First-principles data

At the r2SCAN-D4//ωB97X-D3(BJ) level, the capture of a free electron by vapor-phase Ir(PF3)2 with dissociation to Ir(PF3)⁻ + PF3 (remark: not checked against measurements; a ground state's spin is unsure) shows a thermodynamic threshold (T = 0 K) of 0.54 eV. According to r²SCAN, an O atom (bonded to 3 In and 1 Zn; 3.63 Å from the defect) at an O vacancy holding one H (charge -1; as H on metal; the missing O was bonded to 2 In and 2 Ga; nearest metals In at 1.5 Å, Zn at 1.7 Å, In at 2.3 Å, Ga at 2.8 Å and Ga at 3.7 Å) in amorphous In-Ga-Zn oxide (In:Ga:Zn = 4:2:3) (remark: not checked against measurements; a learned potential made the glass; metals trap two of the electrons, and in HSE06 such forms are almost never as stable as charge +1; without the cell's charged background, about 0.2 eV higher per unit of positive charge; with the core hole its sign may differ) has an O 1s binding energy shift in the initial-state approximation, relative to the O mean in the pristine film of -0.09 eV and a defect-induced initial-state shift in the O 1s binding energy of the same atom of -0.01 eV. According to r2SCAN+rVV10//rev-vdW-DF2, *CH3CH(CH3)NCH → *CH3C(CH3)NCH + *H on CoSi2(111) (Si-terminated) (remark: not checked against measurements) has an energy change of the surface reaction, each species adsorbed on its own of 0.32 eV. At the r2SCAN+rVV10 level, Hf(OMe)4 adsorbed on amorphous SiO2 with 4.1 OH per nm² (associative (non-dissociative) adsorption at 0.69 nm⁻²) (remark: this method missed its lab check; one small patch, and a learned potential made the glass; counts from the monomer, though the vapour can be largely dimers; the surface is metastable, as it has a lower form) shows an E_ads (negative for stable adsorption) of -1.39 eV. At the r²SCAN level, wurtzite GaN co-doped with Ca (12.5% of cation sites) and Ti (12.5% of cation sites) (fully relaxed, single Ga36Ca6Ti6N48 SQS, single domain) (remark: not checked against measurements) shows a piezoelectric stress constant e33 of 1.07 C/m², a piezoelectric stress constant e31 of -0.34 C/m², a piezoelectric stress constant e15 of -0.24 C/m² and a substrate-clamped piezoelectric coefficient (e31,f) of -0.76 C/m². At the ωB97M-V//ωB97X-D3(BJ) level, the gas-phase ion-pair dissociation e⁻ + WCl2(OH) → WCl(OH)⁺ + Cl⁻ + e⁻ (remark: not checked against measurements) shows a thermodynamic threshold (T = 0 K) of 8.25 eV. According to ωB97M-V//ωB97X-D3(BJ), the gas-phase dissociation RhCp(CO)(py)⁻ → Rh(CO)(py)⁻ (rearranged) + Cp (py: pyridine) (remark: not checked against measurements; far from the other functionals) has a D(0 K) of 2.37 eV. At the HSE06 level, the C_i-Pt_Si complex in diamond cubic silicon (space group #227) (charge +1, spin 1/2, about Cs symmetry, nucleus: Si with 4 Si at 2.34 to 2.37 Å, 3.43 Å from the atom with the most spin, mean of 2 alike) shows a spin density integrated over the atom's Voronoi cell of 0.028 electrons, an integrated s spin density inside the atomic PAW sphere of 0.003 electrons and a PAW-sphere p spin population of the atom of 0.010 electrons. According to ωB97M-V//ωB97X-D3(BJ), the reaction As(CF3)(g) + e⁻ → As⁻(g) + CF3(g) (remark: not checked against measurements) has a thermodynamic threshold (T = 0 K) of 1.61 eV. According to r²SCAN, an O atom (bonded to 1 In, 2 Ga and 1 Zn; 3.44 Å from the defect) at interstitial H (charge -1; as a hydroxyl; nearest metals In at 2.5 Å, Ga at 2.6 Å, In at 2.8 Å, In at 2.8 Å and Zn at 2.9 Å) in amorphous InGaZnO4 of low density (5.53 g/cm³) (remark: not checked against measurements; a learned potential made the glass; it may ionize in a larger cell; metals trap two of the electrons, and in HSE06 such forms are almost never as stable as charge +1; without the cell's charged background, about 0.2 eV higher per unit of positive charge; with the core hole its sign may differ) has an O 1s binding energy shift in the initial-state approximation, relative to the O mean in the pristine film of 0.28 eV and a defect-induced initial-state shift in the O 1s binding energy of the same atom of 0.08 eV. According to HSE06 ΔSCF on r2SCAN+rVV10 geometries, a surface In atom (bonded to 5 O, and to O of the adsorbate; 1.7 Å below the adsorbate-free surface's top heavy atom; one of 2 alike) beside the adsorbed product of the step O-H* + MoO2Cl2 → O-MoO2Cl* + HCl on hydroxylated bixbyite In2O3(111) surface with 3.4 bridging OH groups per nm² (adsorption density 0.56 nm⁻²) (remark: its lab check passed, but had no case like this; its calibration, in a metal, may not carry over; the product may have lower forms) has a binding energy E_b of the indium 3d5/2 level with respect to the vacuum level of the surface without adsorbates (calibrated to one measured line) of 448.59 eV. According to transition-state theory on rev-vdW-DF2//r2SCAN+rVV10 (no better than guessing on published processes), the initial uptake of pentakis(dimethylamido)tantalum after the inhibitor aniline (100 Pa; a layer with a one-molecule gap in each cell wherever it stays) on bare W(110) vs. methylated a-SiO2 as a SiOCH model (2.8 nm⁻² Si-CH3, 1.4 nm⁻² OH) (precursor partial pressure 10 Pa) (remark: this method missed its lab check on sticking probabilities; first steps on ideal surfaces, not a film's selectivity; one patch of a glass that a learned potential made; the limits are for a further step that takes 1 s or no time; the slab may have a lower form; this approach missed its lab check on selectivity; uptake on SiOCH is rough; uptake on W(110) is rough) has a lower bound on the orders of magnitude by which uptake is faster on W(110) than on SiOCH at 150 °C of -9.4, a lower bound on the orders of magnitude by which uptake is faster on W(110) than on SiOCH at 250 °C of -11.8, a lower bound on the orders of magnitude by which uptake is faster on W(110) than on SiOCH at 350 °C of -13.3, an upper bound of log_10(r_W(110)/r_SiOCH), r = uptake rate, at 150 °C of -8.1, an upper bound of log_10(r_W(110)/r_SiOCH), r = uptake rate, at 250 °C of -8.5 and an upper bound of log_10(r_W(110)/r_SiOCH), r = uptake rate, at 350 °C of -8.6. At the HISS level, an O2 molecule at an interstitial site in amorphous InGaZnO with an In:Ga:Zn ratio of 1:3:6 (cavity-adjacent site, triplet η¹-O2 on Zn when q = 0, r(Zn–O) = 2.32 Å, terminal O not metal-coordinated) (remark: a learned potential made the glass; not checked against measurements, and a related check on crystals missed; one site in one model; includes a lasting rearrangement of the glass) shows a (2-/0) thermodynamic transition level below the conduction band edge of 1.41 eV and a (2-/-) thermodynamic transition level below the conduction band edge of 1.12 eV. At the B3LYP-D4/C-PCM with no outer waters level, the [NbF7]²⁻ anion in water (capped trigonal prismatic, singlet) shows a zero-point vibrational energy (ZPVE) of 36.7 kJ/mol, a harmonic wavenumber of the symmetric Nb–ligand stretch of 596 cm⁻¹ and a coordination number of niobium of 7. According to ωB97M-V/SMD//B3LYP-D4 with no outer waters, the aqueous conversion of [Mn(NH2OH)(OH)(H2O)4]⁺ (octahedral, sextet, ligand bound by 1 amine N, protonated at O on N) to [Mn(NH2O)(H2O)4]⁺ (trigonal bipyramidal, sextet, ligand bound by 1 O on N) (balanced by liquid water; ligand, in any protonation state: hydroxylamine) (remark: not checked against measurements) has a standard Gibbs energy change at 25 °C of 27.1 kJ/mol. At the r2SCAN+rVV10 level, Al-doped polar orthorhombic HfO2 (Pca2₁) with Al on 6.25% of cation sites and charge-compensating vacancies on 1.56% of O sites (fully relaxed (zero stress), one Hf30Al2O63 SQS realization, single ferroelectric domain, Voigt axes 1 ∥ long lattice vector and 3 ∥ P counted from fluorite) shows a clamped-ion piezoelectric constant e33 of 0.55 C/m², an internal-strain part of the piezoelectric stress constant e33 of -2.02 C/m² and a clamped-ion elastic constant C33 of 461 GPa. According to r²SCAN, iridium (space group #225) (relaxed [100] tensile loading at a fixed hydrostatic pressure of 4 GPa, with the pressurized crystal as the stress and strain reference) (remark: past the first instability in r2SCAN) has a true stress σ at a tensile strain of 12.5% of 46.5 GPa, a true stress σ at a tensile strain of 15% of 50.2 GPa, a true stress σ at a tensile strain of 17.5% of 52.6 GPa, a true stress σ at a tensile strain of 20% of 53.9 GPa, a true stress σ at a tensile strain of 22.5% of 54.2 GPa and a true stress σ at a tensile strain of 25% of 54.4 GPa. According to r²SCAN, Co (space group P63/mmc) (under a constant hydrostatic pressure of 4 GPa, in tension along [2-1-10], other stresses relaxed, stress and strain counted from the hydrostatic state) (remark: not checked against measurements; the functionals may not fail in the same way) has an ideal strength in tension (first peak of the true stress vs. strain curve) of 4.21 GPa and a nominal tensile strain at the stress maximum of 3.1 %. At the r²SCAN level, an ordered alloy with Ge substituting for 1 of 8 Al atoms in aluminum nitride (space group #186) (B4 parent lattice, cell formula Al7GeN8, cell symmetry P3m1, total charge 0, tensile axis [0001], uniaxial stress conditions) (remark: run without spin, though a magnetic state lies lower at the highest stress) shows a length of the most stretched Ge–N bond at 0% tensile strain of 2.112 angstrom, a length of the most stretched Ge–N bond at 1% tensile strain of 2.151 angstrom, a length of the most stretched Ge–N bond at 2.5% tensile strain of 2.224 angstrom, a length of the most stretched Ge–N bond at 5% tensile strain of 2.377 angstrom, a length of the most stretched Ge–N bond at 7.5% tensile strain of 2.538 angstrom and a length of the most stretched Ge–N bond at 10% tensile strain of 2.692 angstrom. According to HSE06 ΔSCF on r2SCAN geometries, a metal with a share of the trapped electrons at an O vacancy (charge 0) in amorphous mixed oxide of indium, gallium and zinc in the atomic proportions 5:1:3 (remark: not checked against measurements; a learned potential made the glass) has a ΔE_B(Ga 2p) relative to the Ga average in the defect-free film (mean of 4 sites where the atom is Ga) of -0.31 eV, a minimum Ga 2p core-level binding-energy shift over 4 Ga sites (relative to the Ga mean in the defect-free film) of -0.85 eV, an E_b(Ga 2p, highest of 4 Ga sites) − E_b(Ga 2p, defect-free film mean) of 0.00 eV and a 1-sigma scatter of the Ga 2p core-electron binding energy shift (ΔCEBE) across 4 sites where the atom concerned is gallium of 0.40 eV. According to transition-state theory on optB88-vdW//r2SCAN+rVV10, the reaction N-H* + benzaldehyde → N-(benzaldehyde·H)* on amorphous Si3N4, surface groups: 4.3 NH2/nm² + 4.3 NH/nm² (1.16 nm² surface unit cell, gas-phase pressure of 10 Pa) (remark: r2SCAN+rVV10 missed its lab check on sticking probabilities; its edge-sharing tetrahedra may be unusually reactive; one patch of a glass that a learned potential made; the product can fall back, so it assumes a further step that takes 1 s; the slab has a lower form) has a log10 of the site-normalized net reaction rate in s⁻¹ at 150 °C, with competing channels neglected of -6.1, a log10 of the site-normalized net reaction rate in s⁻¹ at 250 °C, with competing channels neglected of -6.9, a log10 of the site-normalized net reaction rate in s⁻¹ at 350 °C, with competing channels neglected of -8.2 and a log10 of the site-normalized net reaction rate in s⁻¹ at 450 °C, with competing channels neglected of -9.2. According to a collision-limit estimate on ωB97M(2)//PBE0-D3(BJ), the gas-phase reaction Sn(NMe2)3(OiPr) → Sn(NMe2)2(OiPr) + NMe2 (remark: not checked against measurements) has a log10 k_∞ (s⁻¹), upper bound, 200 °C of -7.0, a log10 k_∞ (s⁻¹), upper bound, 300 °C of -2.2 and a log10 k_∞ (s⁻¹), upper bound, 400 °C of 1.1. According to a mean-field microkinetic model on rev-vdW-DF2 (worse than guessing on published processes), thermal ALD of Ru on Ru(0001) from Ru(chd)(CO)3, then O2, then H2 (doses: 10 Pa for 2 s then 100 Pa for 10 s then 100 Pa for 10 s, with 5 s purges, chd: 1,3-cyclohexadiene) (remark: this model missed its lab check; the model has no sink for the precursor's carbon, so any that stays limits growth; rests on which adsorbates are assumed to crowd each other; the precursor may go on decomposing, so the real window may end far lower; the film may be impure; by-products leave only because the model's crowding weakens their binding) has a low-temperature edge of the ALD window for temperatures scanned from 50 to 400 °C of 50 °C. According to r²SCAN, a Zn atom (neighbours O at 2.05, 2.06, 2.07, 2.10 and 2.31 Å; nearest metal Zn at 2.82 Å) in amorphous mixed oxide of indium, gallium and zinc in the atomic proportions 1:1:2 (quenched structure 5, no defects) (remark: not checked against measurements; a learned potential made the glass) has a Zn 1s binding energy shift in the initial-state approximation, relative to the Zn mean in the pristine film of 0.36 eV. According to r2SCAN+rVV10, TaCl5 adsorbed on 4H-SiC(0001), with one OH on each top Si atom (coverage 1.02 per nm², intact) (remark: an idealized termination) has a Bader net charge on the adsorbed molecule or its fragments of 0.02 e and an adsorption-induced change in vacuum level, ΔE_vac of -0.29 eV. According to HSE06, Ni atom adsorbed on the surface of a freestanding 1T-PtSe2 monolayer (remark: such sites, shapes and spins missed their lab check) has a shortest Ni–Se bond length, charge state -1 of 2.32 angstrom, a Ni height above the top atomic layer in charge state -1 of 0.35 angstrom and an atomic charge of Ni by Bader partitioning, total charge -1 of 0.45 e. At the PBE0-D3(BJ) on r2SCAN+rVV10 geometries level, the reaction Ti-O + H2 → Ti-H + H-O of one molecule with one Ti-O bond in TiO2 in the amorphous state (at one representative 2.22 Å Ti–O bond, attacked Ti coordinated by 6 O, leaving O by 4 Ti at 101°, 109° and 141° to that bond) (remark: not checked against measurements; a learned potential made the glass; the search is unsure in glasses with a metal; includes a lasting rearrangement of the glass) shows a pre-reaction complex (PRC) formation energy from the free gas molecule and the empty glass host of 0.12 eV. At the RPBE//r2SCAN+rVV10 level, the etch step HBr(g) → Br (on 1 Ga) + H (on 1 N) (HBr splitting its H-Br bond, starting over Ga and N) on bare GaN(10-10) slab (supercell cross-section 0.99 nm²) (remark: not checked against measurements) shows a reaction energy from separated reactants to product of -2.60 eV. According to r²SCAN, the H_i-Zr_Hf complex in monoclinic hafnium oxide (space group #14) (total spin moment of 0 μB in the +1 charge state and 1 μB in the 0 charge state) (remark: one charge is never the lowest (negative U); the host also self-traps holes; such values missed their lab check) has a full width at half maximum of the emission band at 0 K for hole capture at charge 0 of 0.52 eV. At the PBE0-D3(BJ)//ωB97X-D3(BJ) level, the gas-phase ion-pair formation e⁻ + AlMe2(NEtMe) → AlMe(NEtMe)⁺ + CH3⁻ + e⁻ (remark: not checked against measurements) shows a thermodynamic threshold (T = 0 K) of 9.40 eV. At the B2GP-PLYP-D3(BJ)//ωB97X-D3(BJ) level, the gas-phase dissociative electron attachment e⁻ + SiCl3(acac) → SiCl3⁻ + acac (acac: acetylacetonato) (remark: not checked against measurements) shows a thermodynamic threshold (T = 0 K) of 1.37 eV. According to r2SCAN+rVV10, the reaction In* + 3 F* + 2 PMe3(g) → In vacancy + InF3(PMe3)2(g) at a top In atom (originally bonded to 6 F) on InF3(01-12) (1.17 nm² cell) (remark: not checked against measurements) has a ΔE_overall per atom removed of 2.22 eV.